Calculated properties

| Formula | Symmetry | Functional | Bulk modulus [GPa] |
|---|---|---|---|
| double perovskite NaGdMgWO6 | - | DFT-r2SCAN | 139 |
| YCo2Al10 | Cmcm, no. 63 | DFT-r2SCAN | 117 |